First-principles data

Within r²SCAN, an O atom (bonded to 1 In, 1 Ga and 1 Zn; 3.26 Å from the defect) at an O vacancy (charge +2; the missing O was bonded to 2 In and 2 Ga; nearest metals In at 2.3 Å, Ga at 2.5 Å, In at 2.6 Å, Ga at 3.0 Å and Ga at 3.3 Å) in reduced-density amorphous InGaZnO4 (ρ = 5.53 g cm⁻³) (remark: not checked against measurements; a learned potential made the glass; without the cell's charged background, about 0.2 eV higher per unit of positive charge; with the core hole its sign may differ) is found to have an initial-state O 1s core-level binding energy shift relative to the O average in the defect-free film of 0.07 eV and an initial-state O 1s core-level binding energy shift relative to the same atom in the defect-free structure of 0.11 eV.